GGA-PBEsol run on RbCaVCl6 (P312), neutral Ca interstitial, 27-atom cell, from the pure elements finished: energy of formation = -4.03 eV
r²SCAN run on tetragonal indium monotelluride, point defect Lu_In (10-fold site), 1 out of 16 (remark: doubtful: the cell's symmetry or starting geometry may have kept it from a lower structure) finished: average bond length at the dopant site (10 nearest neighbors) = 3.438 Å
r²SCAN run on CaAl2O4 (P21/m), P substituting for O (site 2 of 4), 12.5% P (remark: doubtful) finished: net μ_spin per cell = 0.200 Bohr magnetons, highest spin moment of any atom = 0.099 Bohr magnetons
WC run on Zr5BSn3 (P63/mcm, #193), neutral point defect V_Sn, 36-atom supercell, elemental reference states (remark: doubtful: it includes the strain energy of another functional's geometry) finished: energy of formation = 3.92 eV
PET-OMat-S (machine-learned potential) run on Co4As3PS4 (Cm, #8) finished: average volume per atom = 14.6 A^3/atom
HSE12s+SOC run on WIr2Al (P4/mmm), (110) surface, 6.0 Å film finished: density of states N(E) averaged over approximately EF ± 0.2 eV = 0.534 states/eV per atom
HSE run on CdInAsS(11-20) (R3m, #160), 10.6 Å slab finished: calculated Eg^dir = 1.755 eV
LDA run on α-cristobalite GeO2 (P41212) finished: calculated Eg^dir = 3.636 eV; vs experiment: GeO2 (rutile, P42/mnm): optical gap 5.35 eV (direct-allowed transition)
r2SCAN+D3(BJ)-ATM run on Mg3Pd (P63cm, #185), neutral point defect O_i, cell size N_atoms = 24 finished: density of states N(E) averaged over approximately EF ± 0.4 eV = 0.365 states/eV per atom
r²SCAN run on orthorhombic perovskite CaCrO3(001), 10.5 Å slab (remark: not the ground state) finished: workfunction = 5.14 eV
SOGGA run on Hf2RuSi2 (C2/m, #12), neutral point defect V_Hf (15-fold site), 30-atom supercell, elemental reference states (remark: doubtful: it includes the strain energy of another functional's geometry) finished: energy of formation = 4.53 eV
GGA-PBEsol run on Co4Ag5Cu3 (P3m1, #156), point defect Au_Ag (site 5 of 5), with 5% gold finished: density of states N(E) averaged over approximately EF ± 0.4 eV = 0.731 states/eV per atom, degree of spin polarisation around EF = -52.06 %, net μ_spin per cell = 26.73 Bohr magnetons, highest spin moment of any atom = 1.784 Bohr magnetons
SOGGA11 run on Ti4CoRh (P4/mmm) finished: average volume per atom = 15.5 A^3/atom
HSE12 run on RhPtCu2 (R3m, #160) finished: calculated band gap Eg = 0.00 eV
HSE run on InCoTiSe3 (P21/m, #11), neutral point defect V_In, cell size N_atoms = 36 finished: density of states N(E) averaged over approximately EF ± 0.4 eV = 0.132 states/eV per atom, degree of spin polarisation around EF = 15.09 %, net μ_spin per cell = 11.36 Bohr magnetons, highest spin moment of any atom = 1.958 Bohr magnetons
r²SCAN run on Zr3S4Se2 (P-3m1) finished: calculated max. energy gap near EF = 0.892 eV, calculated electronic gap between occupied and empty levels = 0.892 eV